Calculated properties

compound  theory  remark  thermochemical threshold energy at 0 K [eV]
electron-attachment-induced O2CH loss from gas-phase In(O2CH)2 giving In(O2CH)⁻  PBE0-D3(BJ)//ωB97X-D3(BJ)  not checked against measurements  1.69
the gas-phase dissociative electron attachment e⁻ + Nb(OMe) → Nb⁻ + OCH3  CCSD(T)//ωB97X-D3(BJ)  not checked against measurements; an atom's spin-orbit lowering may be too small  3.47
gas-phase dissociative ionization e⁻ + Ir(EtCp) → Ir + EtCp⁺ + 2 e⁻  r2SCAN-D4//ωB97X-D3(BJ)  not checked against measurements; includes a large, rough spin-orbit shift; a ground state's spin is unsure  10.83
gas-phase dissociative electron attachment e⁻ + SiF2(OMe) → SiF2⁻ + OCH3  CCSD(T)//ωB97X-D3(BJ)  not checked against measurements  2.63